Calculations on the product complex of the gas-phase ligand exchange Al(CH3CH(CH3)O)(CH3)2 + SiCl(CH3)3 → Al(CH3)2Cl + Si(CH3)3(OCH(CH3)2) (singlet spin state) with ωB97X-D3(BJ) yield a r_Al–O (bond cleaved in the reaction) of 1.95 Å, a Mayer bond order (MBO) of the Al–O bond cleaved during the reaction of 0.47, a r_Si–Cl (bond cleaved in the reaction) of 3.71 Å, a Mayer bond order (MBO) of the Si–Cl bond cleaved during the reaction of 0.03, a r_Al–Cl (bond formed during the reaction) of 2.17 Å and a MBO(Al–Cl) for the bond formed during the reaction of 0.99.
Calculations on thermal ALD of Ni on Ni(111) from Ni(dmap)2, then O2, then H2 (doses: 10 Pa for 2 s then 100 Pa for 10 s then 100 Pa for 10 s, with 5 s purges, dmap: 1-dimethylamino-2-propoxide) with a mean-field microkinetic model on optB88-vdW//rev-vdW-DF2 (worse than guessing on published processes) (remark: this model missed its lab check; the model has no sink for the precursor's carbon, so any that stays limits growth) yield a T_min of the ALD window (scan range 50–400 °C) of 125 °C.
With LDA, we obtain for polar orthorhombic (Pca21) Hf0.5Zr0.5O2 with La on 6.25% of the cation sites, Y on 6.25% of the cation sites and compensating vacancies on 3.12% of the O sites (stress-free, one quasi-random Hf14Zr14La2Y2O62 cell, single domain, axis 1 the long one and 3 along the polarization as counted from fluorite) (remark: not checked against measurements) a stress-form piezoelectric constant (e33) of -1.09 C/m2, a stress-form piezoelectric constant (e31) of -0.07 C/m2, a stress-form piezoelectric constant (e32) of -0.92 C/m2, a stress-form piezoelectric constant (e15) of 0.23 C/m2 and a stress-form piezoelectric constant (e24) of 0.84 C/m2.
With r2SCAN, we obtain for an O atom (bonded to 3 Ga; 2.50 Å from the defect) at an O vacancy with one H 2.0 Å away (charge -1; as H on metal; the missing O was bonded to 3 Ga; the metals nearest to the vacant site are Ga at 1.2 Å, Ga at 1.5 Å, Ga at 2.9 Å, Ga at 3.3 Å and Ga at 3.5 Å) in amorphous Ga-Zn oxide (Ga:Zn = 5:1) (remark: not checked against measurements; a learned potential made the glass; metals trap two of the electrons; includes a lasting rearrangement of the glass; without the cell's charged background, about 0.2 eV higher per unit of positive charge; with the core hole its sign may differ) an initial-state O 1s binding energy relative to the average for oxygen in the defect-free film of 0.08 eV and a change in the atom's initial-state O 1s binding energy on introducing the defect of -0.28 eV.
With PBEsol, we obtain for H diffusion along the coincidence interface of Ru(0001) with TiN(001) (16:11 surface unit cells, twist angle 4.3°, in-plane strain in TiN of 3.1% and -0.2%) (remark: the same calculation in r2SCAN missed its lab check; an idealized interface) a ΔE_sub of H relative to the most stable H state there of 0.18 eV and a relative stability of the H interstitial (energy above the lowest-energy H state there) of 0.00 eV.
With HSE06, we obtain for substitutional Re on the Mg site (Re_Mg) in ordered Mg0.5Zn0.5O (Pmc2_1) (chemically ordered alloy, elemental reservoirs (Δμi = 0 for all species)) (remark: a hybrid suits this metal reservoir poorly; not checked against measurements) a defect formation energy at the valence band maximum (q = 0) of 7.66 eV.
With harmonic transition-state theory on RPBE//rev-vdW-DF2, we obtain for the reaction Ti(CH3CH(CH3)O)2* + H* → Ti(CH3CH(CH3)O)* + CH3CH(CH3)OH* on Si/Ti-terminated Ti5Si3(0001) (remark: the program warned about an electronic state) a log10 of the forward reaction rate per site in s⁻¹ at unit coverages and 200 °C of -17.7, a log10 of the forward reaction rate per site in s⁻¹ at unit coverages and 300 °C of -12.2, a log10 of the forward reaction rate per site in s⁻¹ at unit coverages and 400 °C of -8.3 and a log₁₀(k_−1/s⁻¹), reverse step, per site with θ = 1 for each reacting adsorbate, T = 300 °C of 7.0.
With B2GP-PLYP-D3(BJ)//ωB97X-D3(BJ), we obtain for the gas-phase dissociative ionization e⁻ + TiCl2(NMe2)2 → TiCl2(NMe2) + NMe2⁺ (rearranged) + 2 e⁻ (remark: not checked against measurements) a minimum energy thermochemically required for the reaction at 0 K of 9.16 eV.
With r2SCAN with half a core hole, we obtain for an O atom (neighbours Ga at 1.87 Å (which has 4 O), Ga at 1.99 Å (5 O), In at 2.06 Å (4 O); 3.91 Å from the defect) at an O vacancy (charge 0; the missing O was bonded to 3 Ga; nearest metals Ga at 1.4 Å, Ga at 1.9 Å, Ga at 2.3 Å, In at 3.4 Å and Ga at 3.7 Å) in amorphous In-Ga oxide (In:Ga = 1:1) (remark: such values missed their lab check; a learned potential made the glass) a chemical shift of the O K absorption edge onset vs. the same atom with the defect absent of -0.40 eV and a centre-of-gravity shift of the O K-edge absorption spectrum with respect to the same atom in the defect-free cell of 0.30 eV.
With r2SCAN, we obtain for a Zn atom (bonded to 4 O at 1.92 to 2.06 Å) in amorphous In-Ga-Zn oxide (In:Ga:Zn = 1:3:2) (defect-free, quenched sample 8) (remark: such values missed their lab check; a learned potential made the glass) a nuclear quadrupole coupling constant C_Q of ⁶⁷Zn of -18.1 MHz and an asymmetry parameter η of the electric field gradient tensor of 0.76.
Calculations on gaseous TeCl(OSiMe3) (name: chloro(trimethylsiloxo)tellurium) with binary-encounter-Bethe (BEB) theory on G0W0 levels//ωB97X-D3(BJ) (remark: not checked against measurements) yield a total ionization cross section at an incident electron energy of 10 eV of 0.510 Å², a total ionization cross section at an incident electron energy of 12 eV of 1.32 Å², a total ionization cross section at an incident electron energy of 15 eV of 3.97 Å², a total ionization cross section at an incident electron energy of 20 eV of 9.47 Å², a total ionization cross section at an incident electron energy of 30 eV of 16.8 Å² and a total ionization cross section at an incident electron energy of 50 eV of 22.3 Å².
Calculations on Cl_O-doped α-Ga2O3 (R-3c) at 2.08% O-site occupancy (1.3×10^21 cm^-3) (non-SOC calculation, ordered array of neutral impurities, host at its undoped r2SCAN lattice constants) with r2SCAN (remark: the same calculation in HSE06 missed its lab check) yield a Fermi energy measured from the top of the valence band of 4.814 eV, an electron optical effective mass of 0.441 m₀ and a bare plasma frequency ωp of 2.01 eV.
With PBEsol on rescaled r2SCAN geometries (VASP), we obtain for O substituting for P at the (111) coherent twin boundary in gallium monophosphide (GaP) (F-43m) (rotation twin, q = +1) (remark: not checked against measurements; uncertain by about 0.005 eV from the potential step across the fault) a dopant segregation energy at the site closest to the fault plane, taken from the side of the polar fault with the lower dopant energy, negative values meaning segregation is favored of -0.034 eV.
Calculations on the Se-H pair (Se_As–H_i) in zinc-blende gallium monoarsenide (F-43m) (charge 0, C3v symmetry, local vibrational mode: the 2nd highest of 2, a bend or wag of H across its bond to Ga, 2-fold degenerate) with r2SCAN yield a harm. freq. of 752 cm^-1, a harmonic vibrational frequency (64-site supercell, single k-point) of 716 cm^-1 and a wavenumber ν̃ in the harmonic approximation for ²H on the defect's H site of 535 cm^-1.
Calculations on the ligand transfer O* + SF4 → O-SF3* + F*, which hands F to a top Sc atom (originally bonded to 5 O) on bare bixbyite Sc2O3(111) surface (1.67 nm² surface cell) with r2SCAN+rVV10 (remark: not checked against measurements) yield an adsorption energy E_ads prior to reaction, with negative values for exothermic adsorption of -1.14 eV.
With HSE06, we obtain for Cu substituting for In, with H added, near the a-HfO2/a-In2O3 interface (z = 3.2 Å into amorphous In2O3, with z = 0 at interface 1) (remark: one site in one model; includes a wider rearrangement of the stack; its depth differs with its charge; not checked against measurements) an EB, positive when bound, relative to interstitial H 4.9 Å deep in amorphous In2O3, EF at the centre of the amorphous In2O3 gap of -0.05 eV and a H binding energy relative to interstitial H 4.9 Å into a-In2O3, positive if bound, EF at the CBM of a-In2O3 of 0.38 eV.
Calculations on aqueous [Sb(C2H4NO2)2(OH)(H2O)] (distorted pentagonal pyramidal, singlet, ligand bound by 2 amine N and 2 carboxyl O; ligand, in any protonation state: glycinate) with ωB97M-V/SMD//B3LYP-D4 with no outer waters yield a smallest Wiberg index between antimony and a coordinated carboxyl oxygen of 0.25, a maximum Sb–O(carboxyl) Wiberg bond index (WBI) of 0.29, a minimum WBI(Sb–N_amine) of 0.37, a highest Wiberg index of the Sb–N(amine) bonds to the ligand of 0.40, a Wiberg index W_Sb–OH of 0.71 and a Wiberg index of the antimony–water bond of 0.13.
With r2SCAN, we obtain for dissolved Cr in MoN (Pnma) (rich limits set by the pure elements or spontaneous vacancies, ignoring other compounds) (remark: not checked against measurements; the perfect host can distort, which makes this less sure; this route is in doubt) a Q_int (equilibrium, Mo-rich, from the most stable site) of 8.22 eV and a Q_int (equilibrium, N-rich, from the most stable site) of 9.24 eV.
Calculations on a C atom (in C2H5Al; bonded to 3 H and C) of the adsorbed product of the step O-H* + O-AlEt2* → (O)2AlEt* + C2H6 (earlier: AlEt3 monomer binds at O-H and loses Et as C2H6) on amorphous InGaZnO4 with 6.9 OH groups/nm² (surface concentration Γ = 0.86 nm⁻²) with HSE06 ΔSCF on r2SCAN+rVV10 geometries (remark: its lab check passed, but had no case like this; one small patch, and a learned potential made the glass; the surface is metastable, as it has a lower form; the product may have lower forms) yield a C 1s binding energy (referenced to the vacuum level of the adsorbate-free surface, calibrated to one measured line) of 289.02 eV.
Calculations on vacancy-assisted Pd migration in molybdenum monocarbide (MoC) (P-6m2) (C-substitutional, in a pair with V_C, rich limits at Δμi = 0 or zero vacancy formation energy, whichever is reached first, without other compounds) with optB86b-vdW on r2SCAN geometries (remark: the same calculation in r2SCAN missed its lab check; an upper bound; diffusion in real samples may be far faster) yield a Mo-rich activation energy for diffusion via equilibrium vacancies of 3.75 eV and a C-rich activation energy for diffusion via equilibrium vacancies of 4.20 eV.
With r2SCAN-D4//ωB97X-D3(BJ), we obtain for the product complex for the gas-phase ligand-exchange reaction Ru(CH3)Cl3 + Al(CH3)3 → Ru(CH3)2Cl2 + Al(CH3)2Cl (singlet spin state) (remark: not checked against measurements; a ground state's spin is unsure) a relative enthalpy at 298 K (vs. separated reactants) of -196.7 kJ/mol.
With harmonic transition-state theory on optB88-vdW//rev-vdW-DF2, we obtain for the step 1,3-cyclohexadiene* → cyclo[CH2CHCHCHCHCH]* + H* on Mo(110) bearing a precoverage of 3.6 PF3 per nm² (1.12 nm² cell, chd: 1,3-cyclohexadiene) (remark: the same calculation in rev-vdW-DF2 missed its lab check on clean surfaces' barriers; any barrier to entering the layer is left out; may be too fast, as any rise to the separated fragments isn't counted) a log10 of the reactive sticking coefficient at 300 °C, neglecting site blocking by the layer of 0.0.
Calculations on the aqueous cleavage of the Mo-O bond of MoO2(OH)-OMoO2OH (a cluster model of MoO3) by H2SO4 (3 further explicit waters, etchant at 1 mol/L, its parts already together, a path on which the metal first binds the new group) with r2SCAN-D4/SMD//B3LYP-D4 (remark: this method missed its lab check; includes the metal's uptake of water; the metal may hold too few waters; forms with a further bridge, which can be much lower, were left out) yield a relative Gibbs energy of the pre-reactive complex (25 °C, separated reactants as zero) of -3.9 kJ/mol, a ΔG‡(TS1) vs. separated reactants (Mo–O formation, 25 °C) of 17.1 kJ/mol, a Gibbs energy change at 25 °C from the separated reactants to the first intermediate (bond uncleaved, metal bearing a new group other than water) of -2.9 kJ/mol, a ΔG of TS2 vs. separated reactants (H transfer, 25 °C) of 17.7 kJ/mol, a relative Gibbs energy ΔG of INT2 (bond uncleaved, incoming non-water group bound to the metal, 25 °C, separated reactants as zero) of 15.8 kJ/mol and a ΔG‡ for Mo-O bond cleavage via TS3 measured from the separated reactants at 25 °C of 37.1 kJ/mol.
Calculations on an ordered monolayer of the phosphonic acid C11H25O3P (R-PO(OH)2 → RPO3H* + ½ H2, R = undecyl) on unfunctionalized NiAl(110) (Γ = 4.33 molecules nm⁻², 1/cell) with rev-vdW-DF2 (remark: this kind of calculation missed its lab check) yield a monolayer height, measured from the uncoated surface's highest atom to the molecules' highest atom with H omitted of 14.5 Å.